Computed values

1. monoclinic MgCuP2O7 in P21/c: r²SCAN+U closest P–O contact distance 1.50 angstrom, closest Cu–O contact distance 1.93 angstrom, closest Mg–O contact distance 2.03 angstrom
2. orthorhombic Al4CuY3 in Pmmn: r²SCAN 4d-projected local density of states at the Fermi level per eV per yttrium atom 0.96, 3d-projected local density of states at the Fermi level per eV per copper atom 0.069, 3p-projected local density of states at the Fermi level per eV per aluminum atom 0.31
3. monoclinic Sc6As2PS3 in C2/m: r²SCAN volume-specific absorption cross-section σ_abs/V of a small sphere in H₂O (400–700 nm) 13 μm²/μm³, volume-specific absorption cross-section σ_abs/V of a small sphere in H₂O (700–1350 nm) 20 μm²/μm³
4. Zr3Co6Si5 in Pmmn: r²SCAN DOS at the Fermi level 0.31 per eV per atom
5. monoclinic NiCu2F8 in P21/c: r²SCAN+U average Bader volume of Cu 8.6 Å3, average Bader volume of Ni 8.4 Å3, average Bader volume of F 12.9 Å3
6. orthorhombic NiBaC2 in Amm2: r²SCAN average Bader volume of Ba 24.1 Å3, average Bader volume of Ni 14.3 Å3, average Bader volume of C 12.3 Å3
7. Th2Pd2In in P4/mbm: r²SCAN 11 component of the elastic stiffness tensor in Voigt notation 144 GPa, 12 component of the elastic stiffness tensor in Voigt notation 79.0 GPa, 13 component of the elastic stiffness tensor in Voigt notation 94.0 GPa, 33 component of the elastic stiffness tensor in Voigt notation 146 GPa, 44 component of the elastic stiffness tensor in Voigt notation 38.8 GPa, 66 component of the elastic stiffness tensor in Voigt notation 40.6 GPa
8. NaFeI4 in I-4: r²SCAN+U+rVV10 conduction-band density-of-states effective mass 15 m_e, effective DOS Nc (T = 300 K) 1.4e+21 cm⁻³, separation between the lowest conduction band and the next one of the same spin 0.00 eV, effective mass of holes 4.7 m_e, mh* (DOS) 7.4 m_e, effective density of states at the valence band edge at 300 K 5.1e+20 cm⁻³